crystal & symmetry & method & result \\
\hline
AlAs$_2$Y & P4/mmm, no. 123 & PET-OMat-S (machine-learned potential) & G$_H$ 36.18 GPa; Young's modulus E in the Hill approximation 93.94 GPa; elastic constant C$_{11}$ 133.2 GPa; elastic constant C$_{12}$ 61.54 GPa; elastic constant C$_{13}$ 42.60 GPa; elastic constant C$_{33}$ 139.5 GPa \\
NaCrSSe & R3m & GGA-PBE & formation enthalpy -0.87 eV per atom \\